rhombohedral InSc2Al4N7 in R3m, rhombohedral, biaxial ε_∥ = -2%, (0001) plane by HSE06 -> calculated bandgap 2.6 eV
rhombohedral Rb3K2CuAsP in R-3m, rhombohedral, R-3m configuration, 100% heteroatomic pairs by HSE06 -> calculated bandgap 1.4 eV